| Compound | Symmetry | System | Theory | Atomic volume [Å^3/atom] |
|---|---|---|---|---|
| ZrTi2N3 | I4/mmm | -0.75% uniaxial deformation along [110] | DFT-PBEsol | 10 |